DFT results

Compound & Space group & Theory & ΔEf [eV/atom] \\
\hline
TlRb2SbCl6 & P2_1/c, no. 14 & r2SCAN+rVV10 & -1.6 \\
Sr8Sb5I & I-4, no. 82 & r2SCAN+rVV10 & -1.4 \\
NiAu2Sn2 & I41/amd & DFT (r2SCAN) & 0.0 \\
CaAsN & P2_1/m, no. 11 & DFT (r2SCAN) & -0.8 \\
ZnCdO2 & I-42d, no. 122 & DFT (r2SCAN) & -1.4 \\
In3AuNi2Y3 & P-62m, no. 189 & DFT (r2SCAN) & -0.6 \\
Li3PdNp2S6 & C2/m & DFT (r2SCAN) & -1.5 \\
Ba6BiP2Br3 & C2/m & r2SCAN+rVV10 & -1.8 \\
Ru4Cr9 & R-3m, no. 166 & DFT (r2SCAN) & 0.3 \\
Co4TmB4 & P4_2/nmc, no. 137 & DFT (r2SCAN) & -0.5 \\
Ag5Mg7Ba & Imm2, no. 44 & DFT (r2SCAN) & -0.1 \\
YAsTe & P4/nmm & r2SCAN+rVV10 & -1.3 \\
NbSc3N4 & Cmmm, no. 65 & DFT (r2SCAN) & -2.0 \\
CdRbAs & P6_3/mmc, no. 194 & r2SCAN+rVV10 & -0.5 \\
Sn2Cu4La3Ge2 & Immm, no. 71 & DFT (r2SCAN) & -0.6 \\
VSrH2O & I4/mcm, no. 140 & DFT (r2SCAN) & -1.4 \\
CoHgCl4 & P-42c, no. 112 & r2SCAN+U+rVV10 & -0.8 \\
LaSc2O4 & Cmcm & DFT (r2SCAN) & -3.6 \\
InAuSc & P-62c, no. 190 & DFT (r2SCAN) & -0.7 \\
MnNdSi & P4/nmm, no. 129 & DFT (r2SCAN) & -0.6 \\
Pu3UTl3Te8 & R-3m, no. 166 & r2SCAN+rVV10 & -1.0 \\
Np4BaO12 & C2/m, no. 12 & DFT (r2SCAN) & -3.1 \\
In2AgBa8 & C2/m, no. 12 & DFT (r2SCAN) & -0.3 \\
In4Rh4Ca3 & I-43m, no. 217 & DFT (r2SCAN) & -0.5 \\